Simulation summary

Formula, Symmetry, Method, Result
MgZr3O, Cmcm, r²SCAN, average Bader charge of Mg 1.36 e; average Bader charge of Zr 0.05 e; average Bader charge of O -1.51 e
FrCuSb2S4, C2/c, r²SCAN+rVV10, average Bader charge of Fr 0.83 e; average Bader charge of Cu 0.52 e; average Bader charge of Sb 1.15 e; average Bader charge of S -0.91 e
Cu5Au6Ga, Immm, r²SCAN, lightness (L*) 86; CIE a* 5; CIELAB b* 17; colour coordinate C* (CIELAB) 17
Rb2UO2Se2, C2/m, r²SCAN+rVV10, average Bader charge of Rb 0.84 e; average Bader charge of U 2.57 e; average Bader charge of O -1.03 e; average Bader charge of Se -1.09 e